First-principles data

InP, In(P) defect, net charge +4 e by DFT-r2SCAN → Bader partial charge q on one indium atom lying 0.9 Å from the defect center 0.37 e, average Bader charge of 3 In atoms 2.9 Å from the defect center 0.72 e, average Bader charge of 3 P atoms 3.5 Å from the defect center -0.87 e, Bader partial charge q on one indium atom lying 4.0 Å from the defect center 0.77 e, average Bader charge of 3 In atoms 4.3 Å from the defect center 0.83 e, average Bader charge of 2 P atoms 4.4 Å from the defect center -0.78 e
substitutional In on the Ta site in amorphous TaC, mean across local environments, one per site by DFT-r2SCAN (remark: a learned potential made the glass) → net atomic charge of In from Bader analysis 0.84 e, V_Bader(In) 15.5 Å^3, magnetic moment of In 0 Bohr magnetons, shortest interatomic distance from In 2.32 Å
CoSi2 (Fm-3m, No. 225), In interstitial migration by DFT-r2SCAN → Q_Bader(In), lowest-energy state 0.52 e, m_In, lowest-energy state 0 Bohr magnetons, defect-induced volume change upon relaxation, lowest-energy state 21.5 Å^3, minimum In-Co distance in the ground state 2.44 Å, minimum In-Si distance in the ground state 2.51 Å
monoclinic Ga2O3, nearest-neighbor In(Ga)–Mg(Ga) pair, charge -1, on the Ga site with 6 O at 1.94 to 2.07 Å, atom: In with 6 O at 2.09 to 2.21 Å, part of the defect by DFT-r2SCAN → ground-state Bader charge of In 1.97 e
NbC (Fm-3m, No. 225), In(C) defect by DFT-r2SCAN → q_Bader(In) -0.38 e, local magnetic moment on In 0 Bohr magnetons, relaxation volume ΔV_rel 17.4 Å^3, closest In-Nb contact 2.53 Å, closest In-C contact 3.18 Å
CuAu-I ordered In0.5Ga0.5As, nearest-neighbor C(As)–Te(As) pair, q = 0, mostly random alloy modeled by alternating In/Ga (001) layers by DFT-r2SCAN → average Bader charge of 2 In atoms 5.2 Å from the defect center 0.71 e, average Bader charge of 2 As atoms 5.2 Å from the defect center -0.70 e, average Bader charge of 2 As atoms 5.4 Å from the defect center -0.69 e, Bader partial charge q on one arsenic atom lying 6.0 Å from the defect center -0.70 e, Bader partial charge q on one indium atom lying 6.7 Å from the defect center 0.70 e
hydroxylated (111) surface of bixbyite-type In2O3 with a bridging OH coverage of 3.4 nm⁻², surface In atom (bonded to 5 O, and to F of the adsorbate; 1.7 Å below the adsorbate-free surface's top heavy atom) beside reacted HF (split into F (on In) and H (on O)), adsorbate coverage of 0.56 per nm² by r2SCAN on r2SCAN+rVV10 geometries (remark: other products may be lower) → Bader charge on In in the ground state 1.96 e, Bader charge on core-ionised In, counting the hole's positive charge 2.41 e